We ran PBEsol on HSE06 geometries on the N_O–N_O center in A-type lanthanum oxide (charge +1, spin 1/2, on the O site with 6 La at a mean 2.73 Å and the O site with 4 La at a mean 2.39 Å, about Cs symmetry, nucleus: La with 6 O at 2.35 to 2.78 Å and 1 N at 2.65 Å, 2.65 Å from the atom with the most spin) (remark: this charge is never the stable one; the isotropic part lacks core polarization) and found that its isotropic ¹³⁹La hyperfine coupling a is 51.3 MHz and its axial ¹³⁹La hyperfine coupling b (A∥ = a + 2b) is 13.9 MHz.